According to optB86b-vdW, trigonal Au1 Bi3 Cu5 Sn3 (P3m1) has a DOS within ~0.4 eV of EF of 0.394 states/eV per atom. At the WC level, the (010) surface of CaV2O6 (C2/c) (9.8 Å film) shows a theoretical minimum direct band gap of 3.220 eV. At the TM level, a neutral As monovacancy (VAs) in Th3P4-type Pa3As4 (28-atom supercell, As-rich conditions) (remark: doubtful: it includes the strain energy of another functional's geometry) shows an energy of formation of 3.53 eV. According to PBEsol+D3(BJ), Bi incorporated on the Sn sublattice (BiSn) in orthorhombic Se1 Sn1 Te1 (Pnma) (sublattice concentration 1/8) has a DOS within ~0.4 eV of EF of 0.303 states/eV per atom. According to LDA, a neutral C interstitial in ZrPtIn5 (P4/mmm) (28-atom cell) has a DOS within ~0.4 eV of EF of 0.419 states/eV per atom. According to SevenNet-0 (machine-learned potential), rhombohedral Cu1 Ge4 Ni2 (R-3m) has a bulk modulus B of 102 GPa. According to LDA, the (010) surface of Pt6Ni5Si (Cmmm) (17.3 Å film) has a theoretical Eg of 0.00 eV. At the LDA level, As incorporated on the Si sublattice (AsSi) (next to 1 Fe, 7 Hf and 1 Si) in monoclinic Fe1 Hf2 Si2 (C2/m) (sublattice concentration 1/12) (remark: doubtful: it includes the strain energy of another functional's geometry) shows a ΔE_sub of 0.06 eV. According to PBEsol, monoclinic Br4 Ca1 K2 (C2/m) has a CBM effective mass of 0.35 mₑ. At the SCAN level, O incorporated on the N sublattice (ON) in pyrite-type GeN2 (sublattice concentration 1/16) shows a theoretical largest Eg near the Fermi energy of 1.247 eV and a theoretical occupied-unoccupied gap of 1.247 eV. According to LDA, a (111) slab of cubic Bi1 Cs2 F6 (Fm-3m) (16.1 Å thick layer) (remark: doubtful: the average over energy may be far from the value at the Fermi level itself, and can even change the other way) has a DOS within ~0.2 eV of EF of 0.543 states/eV per atom. At the r²SCAN level, orthorhombic Al1 Ga1 Ru1 (Fdd2) (remark: doubtful: two programs disagree under PBEsol) shows a mixing energy relative to RuAl2 and RuGa2 in the Fddd structure of -18.20 meV/atom. According to MS0, a two-dimensional structure of trigonal Hf1 Mo2 O8 (P-3m1) (1-layer) (remark: doubtful: it includes the strain energy of another functional's geometry) has an E_form of -2.49 eV/atom. At the r2SCAN+SOC level, the (11-20) surface of Sc4Au3In (R-3m) (7.2 Å film) shows a DOS within ~0.2 eV of EF of 0.741 states/eV per atom. At the HSE12s level, monoclinic Pb5 S5 Sn1 Te1 (Cm) shows a theoretical largest Eg near the Fermi energy of 1.402 eV and a theoretical occupied-unoccupied gap of 1.402 eV. At the r²SCAN level, rhombohedral N1 Zn1 Zr2 (R-3m) shows a lattice parameter a of 3.278 Å and a c of 20.73 Å. According to AM05, Fe incorporated on the Ru sublattice (FeRu) (next to 7 Ru and 6 Si) in orthorhombic Ru5 Si3 (Pbam) (sublattice concentration 1/20) (remark: doubtful: it includes the strain energy of another functional's geometry) has a ΔE_sub of 0.43 eV. At the PBEsol level, MgNiSi (P4/nmm) shows a V/N of 14.8 Å3/atom. At the MGGAC level, a neutral Pt monovacancy (VPt) in cubic O6 Pt1 Ra2 Sc1 (Fm-3m) (40-atom supercell) shows a DOS within ~0.4 eV of EF of 0.719 states/eV per atom. According to PBEsol, Hf incorporated on the Lu sublattice (HfLu) in monoclinic Lu2 O7 Ti2 (C2/m) (sublattice concentration 1/6) has a net spin magnetic moment per cell of 1 Bohr magnetons and a largest local spin magnetic moment μ_spin of 0.240 Bohr magnetons. According to r2SCAN+D3(BJ), a sheet of InGaTe2 (P3m1) (1 layer) has a theoretical minimum direct band gap of 1.769 eV. At the r²SCAN level, hexagonal Ca1 La1 Mg6 (P-6m2) shows a DOS within ~0.4 eV of EF of 0.700 states/eV per atom. At the PBEsol level, a (001) slab of orthorhombic Ca1 Sn2 Te3 (Immm) (13.4 Å thick layer) shows a valence band maximum below the vacuum level of 4.75 eV. According to PBEsol, a (010) slab of orthorhombic Ag1 Al1 S2 (Pna2_1) (3.9 Å thick layer) has a valence band maximum below the vacuum level of 6.30 eV. According to rVV10, a sheet of SiSe2 (P-4m2) (2 layers) has a hole effective mass mh* harmonically averaged over directions of 0.530 mₑ. According to r²SCAN, Pt incorporated on the Cu sublattice (PtCu) in chalcopyrite CuAlTe2 (sublattice concentration 1/8) has a theoretical largest Eg near the Fermi energy of 1.323 eV and a theoretical occupied-unoccupied gap of 0.000 eV. In the lab, undoped CuAlTe2 (chalcopyrite, I-42d) shows a band gap of 2.06 eV (300 K). At the LDA level, a (11-20) slab of trigonal F6 Hf1 Rb2 (P-3m1) (12.2 Å thick layer) shows a valence band maximum below the vacuum level of 8.12 eV. At the MACE-MPA-0 (machine-learned potential) level, a neutral Np vacancy in NpS (Fm-3m) (32-atom cell, S-rich) shows an energy of formation of -1.52 eV. At the BEEF-vdW level, the (110) surface of BaZrF6 (Cmme) (12.6 Å film) shows an electron affinity of 2.24 eV. According to LDA, As incorporated on the Se sublattice (AsSe) (site 1 of 2) in monoclinic Br1 Cu1 Se2 (P2_1/c) (sublattice concentration 1/16) (remark: doubtful: the moment doesn't fit the electron count, so bands are partly filled on this k-mesh) has a net spin magnetic moment per cell of 0.860 Bohr magnetons and a largest local spin magnetic moment μ_spin of 0.123 Bohr magnetons. According to r2SCAN+SOC, orthorhombic Hf1 Rh1 Si1 (Pnma) has a DOS within ~0.4 eV of EF of 0.577 states/eV per atom. At the PBEsol level, a (11-20) slab of trigonal Br6 Ca1 Cs1 In1 (P312) (14.4 Å thick layer) shows a valence band maximum below the vacuum level of 6.67 eV.